DFT results

Cl1 O4 S1 Sb1 (Cc), element: Sb by r2SCAN, calibrated → δ_IS(¹²¹Sb) -7.13 mm/s
Ru1 Sc3 (I4̄2m) by r2SCAN meta-GGA → average volume per atom 21 Å³ per atom
Cs1 F3 Hg2 (P6̄m2) by r2SCAN+rVV10 → E_f -1.7 eV atom⁻¹
K1 Te3 (Cmcm) by r2SCAN+rVV10 → width of the hyperbolic energy window 3.69 eV, CIELAB chroma C*_ab 0.00, L* 86, a* (+ red, − green) 0.00, b* color value (+ yellow, − blue) 0.00, minimum plasma frequency over polarization directions 0.14 eV
ordered Rb₀.₅K₀.₅NaO (Pmma) by r2SCAN meta-GGA → density ρ 3.29 g/cm^3, decomposition energy ΔE_d (compound minus competing phases) 6 meV per atom, cohesive energy (E_coh) 2.80 eV atom⁻¹
Au1 Hg1 Rb1 Se2 (Pccm) by r2SCAN+rVV10 → density ρ 6.54 g/cm^3, decomposition energy ΔE_d (compound minus competing phases) 88 meV per atom, cohesive energy (E_coh) 2.68 eV atom⁻¹
RaBaI2F2 (P4mm) by r2SCAN meta-GGA (remark: without LO-TO splitting) → ω_max(Γ) 241 cm⁻¹
D03 LaMg₃ by r2SCAN meta-GGA → electron-phonon resistivity at 300 K 20 μΩ-cm